{"compound": "a shorted capacitor of polar (Pca21) Hf0.5Zr0.5O2 (001) between W(110) electrodes", "system": "8 cation planes thick, ordered alloy, bcc W strained to fit the film, abrupt single-domain model, polarization counted from cubic fluorite, with 1/6 O removed for each outermost cation at its top interface, polarized toward the top interface, at the interface that the polarization points toward", "method": "r2SCAN+rVV10", "remark": "not checked against measurements", "areal density of contacts from the film's Hf to the electrode's W [per nm²]": 15.1, "shortest length of contacts from the film's Hf to the electrode's W [Å]": 2.79, "mean length of contacts from the film's Hf to the electrode's W [Å]": 3.27}
{"compound": "Os", "space_group": "P63/mmc", "system": "freestanding nanowire (growth direction [0001], diameter 0.64 nm), 10-atom repeat unit, axial transport at 300 K", "method": "RPBE on rescaled r2SCAN geometries", "remark": "not checked against measurements; functionals differ widely on its moments", "ballistic conductance (Fermi level shifted by -0.2 eV) [G₀]": 6.48, "ballistic conductance (Fermi level shifted by -0.1 eV) [G₀]": 6.57, "ballistic conductance (Fermi level shifted by +0.1 eV) [G₀]": 5.40, "ballistic conductance (Fermi level shifted by +0.2 eV) [G₀]": 5.40}
{"compound": "amorphous In-Ga-Zn-O (In:Ga:Zn = 3:2:1)", "system": "O atom (bonded to 3 In and 1 Ga; 2.63 Å from the defect) at an O vacancy holding one H (charge -1; as H on metal; the missing O was bonded to 2 In and 2 Ga; nearest metals In at 2.0 Å, In at 2.3 Å, Ga at 2.3 Å, Ga at 2.3 Å and In at 2.9 Å)", "method": "HSE06 on r2SCAN geometries", "remark": "such values missed their lab check; a learned potential made the glass; it may ionize in a larger cell; metals trap two of the electrons, and in HSE06 such forms are almost never as stable as charge +1", "quadrupole coupling C_Q of ¹⁷O [MHz]": 2.28}
{"compound": "amorphous In-Zn oxide (In:Zn = 2:1)", "system": "O atom (bonded to 3 In and 1 Zn; 3.63 Å from the defect) at interstitial H (charge -1; as a hydroxyl; nearest metals Zn at 2.2 Å, In at 2.6 Å, Zn at 2.9 Å, In at 3.1 Å and In at 3.1 Å)", "method": "r2SCAN meta-GGA", "remark": "not checked against measurements; a learned potential made the glass; the structure isn't a minimum in HSE06; it may ionize in a larger cell; metals trap two of the electrons, and in HSE06 such forms are almost never as stable as charge +1; includes a lasting rearrangement of the glass; without the cell's charged background, about 0.2 eV higher per unit of positive charge; with the core hole its sign may differ", "initial-state O 1s binding-energy shift (relative to its element's mean in the defect-free film) [eV]": 0.38, "initial-state O 1s binding-energy shift (relative to the same atom without the defect) [eV]": 0.04}
{"compound": "cyclic C(CH2CH3)CH2CH2CHCHCH adsorbed on the Mo(111) surface", "method": "r2SCAN+rVV10//rev-vdW-DF2", "remark": "the same calculation in rev-vdW-DF2 missed its lab check on binding energies", "harmonic free energy of adsorption at 10 Pa (200 °C) [eV]": -1.55, "harmonic free energy of adsorption at 10 Pa (300 °C) [eV]": -1.25, "harmonic free energy of adsorption at 10 Pa (400 °C) [eV]": -0.96}
{"compound": "Cl substituting for Ti at the (131) twin boundary in C54 TiSi2", "system": "one solute atom per 0.73 nm², with a the shortest axis and c the longest", "method": "r2SCAN meta-GGA", "remark": "not checked against measurements; the solute relaxes over 1 Å off that site", "segregation energy from a substitutional site in bulk TiSi2 (negative if bound) (most stable site) [eV]": -1.24}
{"compound": "amorphous HfO2 film surface with an areal OH density of 6.7/nm²", "system": "reaction O-H* + RuCpEt(CO)2 → O-Ru(C5H5)(CO)2* + C2H6 (RuCpEt(CO)2 = dicarbonyl(cyclopentadienyl)(ethyl)ruthenium), slab cell with a surface area of 1.19 nm²", "method": "r2SCAN+rVV10", "remark": "not checked against measurements; one patch of a glass that a learned potential made", "reaction energy (from the separated reactants to the adsorbed products) [eV]": -1.09, "reaction energy (from the separated reactants to the separated products) [eV]": -0.76, "desorption energy of the gaseous product [eV]": 0.34}
{"compound": "α-quartz SiO2(0001) with 9.7 geminal silanols per nm²", "system": "Al atom (bonded to 3 Cl, and to O of the surface) of intact adsorbed AlCl3, coverage 0.70 per nm²", "method": "r2SCAN ΔSCF on r2SCAN+rVV10 geometries", "remark": "not checked against measurements", "core-level Al 2p3/2 binding-energy shift (relative to Al bonded to 3 Cl in gaseous AlCl3) [eV]": -1.79, "initial-state part of the Al 2p3/2 shift (relative to Al bonded to 3 Cl in gaseous AlCl3) [eV]": -1.01, "final-state (screening) part of the Al 2p3/2 shift (relative to Al bonded to 3 Cl in gaseous AlCl3) [eV]": -0.78}